MS-PBEl gives Ga3AlSbP3 [Pm] (remark: doubtful) an electron effective mass of 0.21 m0.
r²SCAN gives BeBrCl3Cu2 [Cm] a min. optical phonon freq. at Γ (imag. as negative) of 51.89 cm^-1.
HISS+SOC gives ordered Sr1.5Ca0.5Mg [P4/mmm] (on the lattice of Ba3CaMg2) a calculated band gap Eg of 0.00 eV.
HSE predicts that CGeHfZr [P-6m2] (remark: without LO-TO splitting) has a highest-frequency Γ mode without LO–TO splitting of 594 cm^-1.